Calculated properties

formula; space group; system; theory; substitution energy E_sub [eV]
AuHfIn; F-43m; Ag_Au, 1 in 16; r²SCAN+D3(BJ)-ATM; 1.48